{"compound": "ML ZrSe2 supported on ZrTe2", "method": "r2SCAN+rVV10", "work of separation without relaxation [J/m2]": 0.247, "interfacial separation d_int [angstrom]": 3.486, "contact work function [eV]": 5.011, "vacuum level change (sheet-covered minus bare surface) [eV]": 0.213}